Computed values

formula  case  theory  remark  relative energy (same capacitor with a polar film = 0) [meV per formula unit]
shorted capacitor of tetragonal (P42/nmc) HfO2 (100) between O-ended IrO2(100) electrodes  8 cation planes thick, clamped to the polar phase's lattice, pseudocubic indices, fourfold axis in the plane along the polar phase's long axis, rutile IrO2 strained to fit the film, abrupt single-domain model  PBEsol with a finer k-mesh on r²SCAN+rVV10 geometries  not checked against measurements; the electrode is strained by up to 5.1%; the film didn't stay uniform, so its phase and any polarization are only the starting ones; an electrode reconstructed; the reference film became distorted at an interface  -6
a shorted capacitor of tetragonal (P42/nmc) HfO2 (100) between O-ended RuO2(100) electrodes  8 cation planes thick, clamped to the polar phase's lattice, pseudocubic indices, fourfold axis in the plane along the polar phase's long axis, rutile RuO2 strained to fit the film, abrupt single-domain model  PBEsol with a finer k-mesh on r²SCAN+rVV10 geometries  not checked against measurements; the film's middle turned polar; an electrode reconstructed; an energy is sensitive to spin; an electrode reconstructed in the reference capacitor  -43